Computed values

charge-compensated Nd-doped tetragonal HfO2 (P42/nmc) with Nd on 6.25% of cation sites and vacancies on 1.56% of O sites, epitaxially strained to the (111) plane of the polar phase at -2% biaxial strain, in its own lowest-energy orientation, single Hf30Nd2O63 SQS | r2SCAN (remark: the same calculation in r2SCAN+rVV10 missed its lab check; the tetragonal cell is distorted, and is tetragonal only on average; linear only in small fields) | mean static dielectric constant at fixed strain: 40.6 | static relative permittivity perpendicular to the film plane, strain held fixed, 4-fold axis inclined about 55° to the normal: 55.6 | lowest principal clamped static permittivity ε^S: 23.6 | intermediate principal static dielectric constant (strain-clamped): 31.5 | maximum principal static dielectric constant, strain-clamped: 66.7
Ca adatom on CaSi(110) (CrB prototype, Ca-terminated), unreconstructed, termination with the lowest surface energy | PBEsol (remark: not checked against measurements; this ideal face wouldn't be stable in equilibrium) | effective formation energy with chemical potentials set by the stoichiometric bulk crystal at 300 °C: 0.16 eV